Computed values

compound; system; theory; remark; layer-resolved defect-induced band shift vs. E_F (cation layer 1) [eV]; layer-resolved defect-induced band shift vs. E_F (cation layer 2) [eV]; layer-resolved defect-induced band shift vs. E_F (cation layer 3) [eV]; layer-resolved defect-induced band shift vs. E_F (cation layer 4) [eV]; layer-resolved defect-induced band shift vs. E_F (cation layer 5) [eV]; layer-resolved defect-induced band shift vs. E_F (cation layer 6) [eV]
a shorted capacitor of polar (Pca21) Hf0.5Zr0.5O2 (001) between Mo(110) electrodes; 8 cation planes thick, ordered alloy, bcc Mo strained to fit the film, abrupt single-domain model, polarization counted from cubic fluorite, polarized from bottom to top, with one O vacancy between cation planes 4 and 5 from the bottom, on a site that is fourfold in the bulk, one per 79 Å², neutral cell, planes counted from the interface that the polarization points away from; r2SCAN+rVV10; not checked against measurements; 0.00; 0.01; 0.01; 0.10; 0.11; 0.01
a shorted capacitor of polar (Pca21) Hf0.5Zr0.5O2 (001) between Ti-ended TiN(111) electrodes; 8 cation planes thick, ordered alloy, rock-salt TiN strained to fit the film, abrupt single-domain model, polarization counted from cubic fluorite, polarized from bottom to top, with one O vacancy between cation planes 4 and 5 from the bottom, on a site that is threefold in the bulk, one per 79 Å², neutral cell, planes counted from the interface that the polarization points away from; r2SCAN+rVV10; "not checked against measurements; the film became distorted at an interface"; 0.00; 0.00; 0.00; 0.00; 0.02; 0.01